| Crystal | Case | Functional | Remark | Result |
|---|---|---|---|---|
| substitutional Mg on the Al site at the Σ3 (112)[1-10] symmetric tilt grain boundary of CsCl-type RuAl | replacing Al at the most open boundary site, coverage of one solute atom per 0.87 nm² | r2SCAN meta-GGA | not checked against measurements; the host has moments that may be an artifact | segregation energy from a substitutional site in bulk RuAl (negative if bound) -0.31 eV |
| S_Ru substitutional defect at the coincidence-site interface of RuAl(110) and Ta-terminated WC-structured TaN(0001) | areal solute density 1/1.51 nm⁻², commensurate 6:10 surface cells, θ = 24.7°, ε(TaN) = 1.6%, -0.5% | r2SCAN meta-GGA | not checked against measurements; an idealized interface, with no sites tried inside the TaN; the solute relaxes over 1 Å off that site | segregation energy from a substitutional site in bulk RuAl (negative if bound) (most stable site) -1.39 eV |
| Cl substituting for Ru at the coincidence interface of RuAl(110) with Ti-terminated TiN(111) | substituting for Ru 1.0 Å from the interface plane, one solute atom per 1.64 nm², matched at 13:21 surface cells, rotated by 11.3°, TiN strained by 1.7% and -1.2% | r2SCAN meta-GGA | not checked against measurements; an idealized interface, with no sites tried inside the TiN | segregation energy from a substitutional site in bulk RuAl (negative if bound) -1.12 eV |
| Mn substituting for Al at the metastable form of the coincidence interface of RuAl(110) with O-terminated α-quartz SiO2(0001) | substituting on the most compressed Al site, one solute atom per 1.26 nm², matched at 10:6 surface cells, rotated by 0°, SiO2 strained by 1.1% and -1% | r2SCAN meta-GGA | not checked against measurements; an idealized interface, with no sites tried inside the SiO2; the partner has distorted; the clean interface may be only metastable; the host has moments that may be an artifact; the interface was relaxed in a higher electronic state | segregation energy from a substitutional site in bulk RuAl (negative if bound) 0.25 eV |
| P substituting for Ru at the coincidence interface of RuAl(110) with Si-terminated 3C-SiC(111) | substituting for Ru 3.2 Å from the interface plane, one solute atom per 1.64 nm², matched at 13:20 surface cells, rotated by 16.1°, SiC strained by 0.8% and -1.3% | r2SCAN meta-GGA | not checked against measurements; an idealized interface, with no sites tried inside the SiC; the host has moments that may be an artifact | segregation energy from a substitutional site in bulk RuAl (negative if bound) -0.64 eV |